{"formula": "Zn2Be2STe3", "sg": "Pm, #6", "xc": "M06-SX", "calculated minimum direct band gap [eV]": 2.106}